Simulation summary

Li6Ge2O7 in P21/c by r²SCAN -> average QTAIM atomic volume of Li 3.0 Å^3, average QTAIM atomic volume of Ge 8.0 Å^3, average QTAIM atomic volume of O 16.6 Å^3
Ra₄Fe₂S₄I₅ in I4/m, #87 by r²SCAN+rVV10 -> average QTAIM atomic volume of Ra 31.5 Å^3, average QTAIM atomic volume of Fe 11.4 Å^3, average QTAIM atomic volume of S 28.8 Å^3, average QTAIM atomic volume of I 50.3 Å^3
HgVBr₃ in P1̄, #2 by r²SCAN+U+rVV10 -> average QTAIM atomic volume of Hg 41.6 Å^3, average QTAIM atomic volume of V 10.2 Å^3, average QTAIM atomic volume of Br 32.7 Å^3
Ca3LaMg8 in R3m by r²SCAN -> average QTAIM atomic volume of Ca 18.1 Å^3, average QTAIM atomic volume of La 33.4 Å^3, average QTAIM atomic volume of Mg 31.5 Å^3
KTlSnTe₂ in C2/m, #12 by r²SCAN+rVV10 -> average QTAIM atomic volume of K 22.2 Å^3, average QTAIM atomic volume of Tl 35.0 Å^3, average QTAIM atomic volume of Sn 33.5 Å^3, average QTAIM atomic volume of Te 47.7 Å^3
LaZn₂Al₃ in C2/m, #12 by r²SCAN -> average QTAIM atomic volume of La 23.8 Å^3, average QTAIM atomic volume of Zn 22.8 Å^3, average QTAIM atomic volume of Al 15.7 Å^3
Li₂PtIn in F4̄3m, #216 by r²SCAN -> average QTAIM atomic volume of Li 3.5 Å^3, average QTAIM atomic volume of Pt 33.1 Å^3, average QTAIM atomic volume of In 23.1 Å^3
CaPd₂Al in Pmmn, #59 by r²SCAN -> average QTAIM atomic volume of Ca 14.4 Å^3, average QTAIM atomic volume of Pd 27.5 Å^3, average QTAIM atomic volume of Al 10.7 Å^3
FePt2Zn in I4/mmm by r²SCAN -> average QTAIM atomic volume of Fe 9.9 Å^3, average QTAIM atomic volume of Pt 18.1 Å^3, average QTAIM atomic volume of Zn 10.2 Å^3
TiNb5Mo6 in Immm by r²SCAN -> average QTAIM atomic volume of Ti 10.4 Å^3, average QTAIM atomic volume of Nb 15.1 Å^3, average QTAIM atomic volume of Mo 18.7 Å^3
Ag2AuSiTe4 in I-42m by r²SCAN+rVV10 -> average QTAIM atomic volume of Ag 24.4 Å^3, average QTAIM atomic volume of Au 28.8 Å^3, average QTAIM atomic volume of Si 17.2 Å^3, average QTAIM atomic volume of Te 35.5 Å^3
Ba₂Al₂Sn₅ in P4/mmm, #123 by r²SCAN -> average QTAIM atomic volume of Ba 27.1 Å^3, average QTAIM atomic volume of Al 20.5 Å^3, average QTAIM atomic volume of Sn 33.0 Å^3
Pr₂NiZrO₆ in P2₁/c, #14 by r²SCAN+U -> average QTAIM atomic volume of Pr 16.8 Å^3, average QTAIM atomic volume of Ni 8.9 Å^3, average QTAIM atomic volume of Zr 9.7 Å^3, average QTAIM atomic volume of O 13.0 Å^3
K2InGaBr4 in P2/m by r²SCAN+rVV10 -> average QTAIM atomic volume of K 21.7 Å^3, average QTAIM atomic volume of In 31.4 Å^3, average QTAIM atomic volume of Ga 25.9 Å^3, average QTAIM atomic volume of Br 43.0 Å^3
C₈H₁₄CoO₁₂ in P1̄, #2 by r²SCAN+U+rVV10 -> average QTAIM atomic volume of Co 9.3 Å^3, average QTAIM atomic volume of H 2.9 Å^3, average QTAIM atomic volume of C 7.8 Å^3, average QTAIM atomic volume of O 15.5 Å^3
ZnSnP₂O₇ in P1̄, #2 by r²SCAN -> average QTAIM atomic volume of Zn 11.4 Å^3, average QTAIM atomic volume of Sn 23.5 Å^3, average QTAIM atomic volume of P 2.8 Å^3, average QTAIM atomic volume of O 16.0 Å^3
MgZr₅Zn₄ in P4/mmm, #123 by r²SCAN -> average QTAIM atomic volume of Mg 7.0 Å^3, average QTAIM atomic volume of Zr 19.8 Å^3, average QTAIM atomic volume of Zn 20.4 Å^3
ScZr₂Cu₂ in P4/mbm, #127 by r²SCAN -> average QTAIM atomic volume of Sc 14.0 Å^3, average QTAIM atomic volume of Zr 18.0 Å^3, average QTAIM atomic volume of Cu 21.7 Å^3
LaY9In2 in P4/mmm by r²SCAN -> average QTAIM atomic volume of La 38.0 Å^3, average QTAIM atomic volume of Y 26.6 Å^3, average QTAIM atomic volume of In 45.5 Å^3
MgZr₃C in Cmcm, #63 by r²SCAN -> average QTAIM atomic volume of Mg 12.2 Å^3, average QTAIM atomic volume of Zr 22.6 Å^3, average QTAIM atomic volume of C 17.0 Å^3
Tl₃MnHf₂Se₆ in C2/m, #12 by r²SCAN+rVV10 -> average QTAIM atomic volume of Tl 30.8 Å^3, average QTAIM atomic volume of Mn 12.1 Å^3, average QTAIM atomic volume of Hf 13.2 Å^3, average QTAIM atomic volume of Se 29.5 Å^3
Y₃Pd₂Ag in Cmmm, #65 by r²SCAN -> average QTAIM atomic volume of Y 16.0 Å^3, average QTAIM atomic volume of Pd 28.6 Å^3, average QTAIM atomic volume of Ag 27.9 Å^3
Mn₂PdS₄ in Fd3̄m, #227 by r²SCAN -> average QTAIM atomic volume of Mn 9.6 Å^3, average QTAIM atomic volume of Pd 19.7 Å^3, average QTAIM atomic volume of S 21.3 Å^3
Pd₈In₂Ga in Immm, #71 by r²SCAN -> average QTAIM atomic volume of Pd 17.1 Å^3, average QTAIM atomic volume of In 14.8 Å^3, average QTAIM atomic volume of Ga 11.5 Å^3